[r2SCAN ΔSCF on r2SCAN+rVV10 geometries] adsorbate-free CoSi2(111) cut to expose an intact Si-Co-Si sandwich layer, surface Co atom (bonded to 7 Si, and to 2 C of the adsorbate; 0.4 Å below the adsorbate-free surface's top heavy atom) beside intact adsorbed CpH, coverage 0.91 per nm² (remark: its lab check passed, but had no case like this): cobalt 2p3/2 core-electron binding energy shift (ΔCEBE) from the same level in the substrate = -0.10 eV, Co 2p3/2 CLS in the initial-state approximation, relative to the substrate peak = 0.01 eV, core-hole screening contribution to the Co 2p3/2 BE shift relative to the substrate signal = -0.11 eV
[rev-vdW-DF2 on r2SCAN+rVV10 geometries] OSG (SiCOH) with one methyl group per Si atom (modeled as Si22C22O33H66), reaction Si-CH3 + HCl → Si-Cl + CH4 of one molecule with one Si-CH3 bond, at one 1.85 Å bond picked for a low transition state, with the attacked Si bonded to 2 O and 2 C, and the leaving C to 3 H and 1 Si at angles of 111°, 111° and 113° to the bond (remark: barely checked against measurements; the glass is a bond-switching model; probably about 0.2 eV too low, to judge by coupled cluster on molecules): ΔE‡ (relative to the separated gas molecule and glass) = 1.15 eV, energy barrier relative to the most stable pre-reaction complex at the bond = 1.48 eV